Calculated properties

| Crystal | Space group | Case | Method | Remark | Result |
|---|---|---|---|---|---|
| trimethyl(pyrrolidino)silane adsorbed on hydroxylated anatase TiO2(001), with 4.7 terminal OH per nm² | - | intact molecule, surface coverage 0.78 nm^-2 | HSE06-D3//r2SCAN+rVV10 | not checked against measurements; the real surface's reconstruction is left out; at best metastable, as a reacted form is lower in r2SCAN+rVV10 | electronic adsorption energy ΔE<sub>ads</sub>, exothermic negative -1.12 eV |
| atomic I adlayer on Al-terminated Al<sub>3</sub>Ti(110) | - | in-plane cell area 1.4 nm² | rev-vdW-DF2 | the surface itself rearranges | φ (coverage 8.6 nm⁻²) 5.08 eV; Bader net charge per adsorbed species (mean) at 8.6/nm² -0.63 e |
| unimolecular decomposition of SnFI(g) to SnI(g) and F(g) | - | - | PBE0-D3(BJ)//ωB97X-D3(BJ) | not checked against measurements | D_0 4.83 eV |
| the reactant complex of the gas-phase ligand exchange RhCl(PF3)2 + SiH3N(CH3)2 → Rh(N(CH3)2)(PF3)2 + SiH3Cl | - | singlet | PBE0-D3(BJ)//ωB97X-D3(BJ) | not checked against measurements | 298 K enthalpy referenced to the isolated reactants -118.5 kJ/mol |
| short-circuited RuO<sub>2</sub>(101)/wz-GaN(0001)/RuO<sub>2</sub>(101) heterostructure with each electrode terminated by its O plane | - | 8 cation monolayers, rutile-phase RuO<sub>2</sub> epitaxially strained to the film, monodomain | PBEsol on r2SCAN+rVV10 geometries | not checked against measurements; the electrode is strained by up to 5.2%; an electrode reconstructed; an interface reacted | out-of-plane internal field E<sub>int</sub> in the film (positive if parallel to the polarization) -3.9 MV/cm |
| amorphous InGaZnO4 with 6.9 OH per nm² | - | reaction O-H* + Ta(NtBu)(NEt2)3 → O-Ta(NtBu)(NEt2)2* + HNEt2 (first ligand exchange), 1.16 nm² cell | rev-vdW-DF2//r2SCAN+rVV10 | r2SCAN+rVV10 missed its lab check on barriers; crowded by its periodic images; includes a rearrangement after desorption; one patch of a glass that a learned potential made | overall kinetic barrier for reaction and desorption (largest cumulative climb between any state and a later one) 0.22 eV |
| amorphous In-Zn-O with In:Zn = 1:3 | - | Zn atom (bonded to 3 O and 1 H; to 4 O without the defect; 1.81 Å from the defect) at an O vacancy holding two H (charge +2; as one H on metal and a hydroxyl; the missing O was bonded to 1 In and 3 Zn; nearest metals Zn at 2.0 Å, Zn at 2.3 Å, Zn at 2.4 Å, In at 2.4 Å and Zn at 3.2 Å) | LAK on r2SCAN geometries | such values missed their lab check; a learned potential made the glass | zinc-67 quadrupolar coupling C_Q 29.3 MHz |
| GaN | - | P<sub>N</sub>–P<sub>N</sub> complex, charge state 0 | r²SCAN | - | atoms-in-molecules (AIM) charge of one gallium atom 1.5 Å from the defect's center 1.24 e; mean QTAIM charge q(Ga) of 4 atoms 2.7 Å from the centre of the defect 1.44 e; atoms-in-molecules (AIM) charge of one nitrogen atom 2.9 Å from the defect's center -1.60 e; mean QTAIM charge q(Ga) of 2 atoms 3.6 Å from the centre of the defect 1.63 e; mean QTAIM charge q(Ga) of 2 atoms 3.7 Å from the centre of the defect 1.43 e; mean QTAIM charge q(N) of 6 atoms 4.3 Å from the centre of the defect -1.61 e |
| gas-phase reaction PCl2(NHMe) → PCl2 + NHMe | - | - | a collision-limit estimate on r2SCAN-D4//PBE0-D3(BJ) | not checked against measurements | log10 of an upper bound on the high-pressure rate constant in s⁻¹ at 200 °C -13.8; log10 of an upper bound on the high-pressure rate constant in s⁻¹ at 300 °C -8.1; log10 of an upper bound on the high-pressure rate constant in s⁻¹ at 400 °C -4.1 |
| SiO<sub>2</sub>/4H-SiC (polar faces, model 3) | - | Si atom (bonded to 3 O at 1.67 to 1.78 Å and 2 C at 1.95 to 2.09 Å; bonded to the added C; 1.2 Å into the amorphous SiO2 from the interface at the C face (000-1) of 4H-SiC) at interstitial C (charge -1; spin moment 1 μB; 0.4 Å into the amorphous SiO2 from the interface at the C face (000-1) of 4H-SiC) in a stack | PBEsol ΔSCF on HSE06 geometries | atoms' shifts narrowly missed their lab check; one small model of the interface; a lower structure may be missing; the frozen core made Si's shifts 12% too large in test molecules | core-hole screening contribution to the Si 2p shift with respect to the same atom in the absence of the defect -0.32 eV |
| third intermediate in the aqueous cleavage of the Si-N bond of SiF3-N(SiH3)2 (a cluster model of silicon nitride) by NH2OH (by its O) | - | 3 further explicit waters, etchant at 1 mol/L, associative path; at this point: adduct | B3LYP-D4/C-PCM | - | Si–N distance to the leaving group 1.966 Å |
| substrate-free HfO<sub>2</sub> film with a thickness of 6 cation layers, cut parallel to the (001) plane of the polar Pca21 crystal | - | polar axis c, 1×2 cell, with 2 × (OH⁻ added on the positive face and H⁺ added on the negative face), doped with 1 Al for Hf and 1 F for O per 52 Å² cell, dopants in the outermost cation layer at the polarization's negative face | r2SCAN+rVV10 | not checked against measurements; sensitive to the arrangement of H; the k-mesh can miss a band edge | ionization potential of the positively poled surface 6.64 eV; ionisation energy I of the surface with negative bound charge 6.64 eV; depth of the conduction band minimum below the vacuum level of the positive polar face 2.37 eV; electron affinity (EA) on the face with negative polarisation charge 2.36 eV; calculated band gap (counting any surface states) 4.28 eV |
| bulk In2O3 | Ia-3 | etch reaction 1/2 In2O3(s) + 3 HCl(g) + pyridine(g) → InCl3(py)(g) + 1.5 H2O(g) (py = pyridine) | HSE06-D3(BJ)//r2SCAN+rVV10 | only r2SCAN+rVV10 has a lab check's verdict | overall ΔE per removed atom -1.74 eV |
| Hf<sub>0.5</sub>Zr<sub>0.5</sub>O<sub>2</sub> with tungsten on 6.25% of its cation sites and charge-compensating vacancies on 3.12% of its cation sites, in the polar orthorhombic Pca2_1 phase | - | fully relaxed at zero stress, one Zr<sub>15</sub>Hf<sub>14</sub>W<sub>2</sub>O<sub>64</sub> special quasirandom structure, uniform switching path that exchanges the polar and spacer layers | GGA-PBEsol | the same calculation in r2SCAN+rVV10 missed its lab check; another path to the same state is lower; real films switch at far lower fields | intrinsic coercive field from the maximum slope of the switching path, forward 13.4 MV/cm; theoretical intrinsic coercivity from the steepest slope of the polarization-reversal path, backward 13.2 MV/cm |
| HBr on Si-terminated tetragonal MoSi<sub>2</sub>(112) | - | - | RPBE//rev-vdW-DF2 | the same calculation in rev-vdW-DF2 missed its lab check | adsorbate binding energy (negative = attractive) 0.03 eV |
| amorphous In-Ga-Zn oxide (In:Ga:Zn = 3:1:2) | - | In atom (bonded to 4 O and 1 H; to 5 O without the defect; 1.90 Å from the defect) at an O vacancy holding one H (charge +1; as H on metal; the missing O was bonded to 2 In and 2 Zn; nearest metals Zn at 1.8 Å, In at 2.1 Å, In at 2.5 Å, Zn at 2.6 Å and In at 3.1 Å) | r²SCAN | such values missed their lab check, which had only other elements; a learned potential made the glass | ¹¹⁵In nuclear quadrupole coupling constant (C_Q) -101 MHz; asymmetry parameter η of the electric field gradient tensor 0.74 |
| the gas-phase dissociative ionization e⁻ + La(tBu)Cl2 → La(tBu)Cl + Cl⁺ + 2 e⁻ | - | - | ωB97M-V//ωB97X-D3(BJ) | not checked against measurements | thermochemical threshold at 0 K 18.45 eV |
| substrate-free ZrO<sub>2</sub> film with a thickness of 6 cation layers, cut parallel to the (001) plane of the polar Pca21 crystal | - | polar axis c, with 1 × (O added as a peroxide) on each face per 27 Å² cell, faces named by its polarization as cut | one-shot HSE06 on r2SCAN+rVV10 orbitals and geometries | not checked against measurements; the film left that phase as it relaxed, and what it became depends on the search; rough, as the bare film leaves this phase | oxygen adsorption energy E<sub>ads</sub> per adatom in the peroxo configuration, with respect to the clean film and O<sub>2</sub> (exothermic if negative) 0.078 eV |
| wurtzite Al<sub>0.67</sub>Sc<sub>0.33</sub>N with charge-compensating vacancies on 2.08% of cation sites and 2.08% of N sites | - | σ = 0, single SQS configuration, Al<sub>31</sub>Sc<sub>16</sub>N<sub>47</sub> | r²SCAN | - | static k value perpendicular to the c-axis at fixed strain 9.61; static dielectric constant along c at fixed strain 13.95 |
| gas-phase reaction In(allyl)Me2 → InMe2 + allyl | - | - | a collision-limit estimate on PBE0-D3(BJ) | not checked against measurements | log10 of an upper bound on the high-pressure rate constant in s⁻¹ at 200 °C -2.9; log10 of an upper bound on the high-pressure rate constant in s⁻¹ at 300 °C 0.9; log10 of an upper bound on the high-pressure rate constant in s⁻¹ at 400 °C 3.5 |
| Lu<sub>3</sub>Ni<sub>8</sub>Al | P6<sub>3</sub>/mmc, no. 194 | at the r2SCAN equilibrium geometry | HSE06 + Boltzmann transport with a constant mean free path | not checked against measurements | transverse Lorentz-force magnetoresistance Δρ/ρ (mean over three axes, B × MFP = 100 T nm) 4.8 %; transverse Lorentz-force magnetoresistance Δρ/ρ (mean over three axes, B × MFP = 1000 T nm) 96 %; longitudinal orbital magnetoresistance Δρ/ρ at Bℓ = 100 T nm, averaged over three axes 2.3 %; longitudinal orbital magnetoresistance Δρ/ρ at Bℓ = 1000 T nm, averaged over three axes 35 % |
| hydroxylated wurtzite ZnO(0001), with 5.6 bridging OH per nm² | - | reaction O-H* + RuO4 → O-RuO3(OH)*, 1.08 nm² cell, gas at 10 Pa | transition-state theory on optB88-vdW//r2SCAN+rVV10 | r2SCAN+rVV10 missed its lab check on sticking probabilities; a higher saddle may lie on the way; includes a rearrangement of the surface; the path was followed in a higher electronic state; the polar slab has an unscreened field | Arrhenius activation energy for reaction from the adsorbed state (250 °C) 0.28 eV; log10 of the rate constant from the adsorbed state in s⁻¹ at 250 °C 10.0; log₁₀ of the forward reaction rate per surface site (s⁻¹) at 250 °C, back reaction ignored 4.2 |
| adsorbed MoO<sub>2</sub>(NH) on β-phase Mo<sub>2</sub>N(001) with a mixed Mo–N termination | - | - | rev-vdW-DF2 | this method missed its lab check | reaction energy to form it from solid molybdenum and gaseous NH<sub>3</sub>, H<sub>2</sub>O and H<sub>2</sub> -2.48 eV |
| gaseous Rh(C5Me5)⁺ | - | doublet, cation of: (pentamethylcyclopentadienyl)rhodium | ωB97X-D3(BJ) | - | smallest rhodium–carbon internuclear separation (central atom to ligand) 2.102 Å; longest center-to-ligand Rh–C distance 2.210 Å |